When BaIrAgIn2 in #123 is calculated with r2SCAN, the L* (CIELAB colour) is 71, the colour parameter a* is -1, the b* is -4 and the CIELAB chroma is 4.
When Pd3Cu2Al in #65 is calculated with r2SCAN, the L* (CIELAB colour) is 81, the colour parameter a* is 1, the b* is 7 and the CIELAB chroma is 7.